- clean Co(0001), surface Co atom (bonded to 9 Co, and to Si of the adsorbate; level with the adsorbate-free surface's top heavy atom; one of 3 alike) beside the adsorbed product of the step SiHMe3 → SiMe3* + H*, coverage 1.19 per nm²: r²SCAN ΔSCF on r²SCAN+rVV10 geometries (remark: its lab check passed, but had no case like this; the product may have lower forms; about the mean of a spin-split line) Co 2p3/2 core-level shift with respect to the substrate line -0.07 eV, initial-state term of ΔE_B(Co 2p3/2) relative to the substrate line -0.12 eV, final-state relaxation term in BE(Co 2p3/2) − BE(substrate Co 2p3/2) 0.05 eV